First-principles data

Sc4BN5 [R-3m] | MACE-MPA-0 (machine-learned potential) | formation enthalpy -1.25 eV atom⁻¹
Li2HfMoO4 [P-6m2] | SevenNet-l3i5 (machine-learned potential) | lowest ω_opt(Γ) (< 0 if imaginary) 27.59 cm-1